## Cu2ZnSnSeS3 [P1]
HSE06 results
volume per atom: 21.0 A^3/atom

## Li3Mn2P2F [I4mm]
r²SCAN results
volume per atom: 14.2 A^3/atom

## filled skutterudite BaOs4Sb12
r2SCAN+rVV10 results
volume per atom: 24.2 A^3/atom

## CsAgF5 [P4/mmm]
r²SCAN results
volume per atom: 20.2 A^3/atom